DFT results

Q: What does r2SCAN+rVV10 give for a neutral Si atom on In's site in bare A face of InP(111) reconstructed with 2×2 periodicity (surface cell area 1.80 nm²) (remark: this method missed its lab check; may include the trapping of the dopant's carrier)?
A: The segregation energy from the fifth atomic layer to the top atomic layer (negative if favourable) is -0.44 eV and the segregation energy from the fifth atomic layer to the third atomic layer (negative if favourable) is -0.35 eV.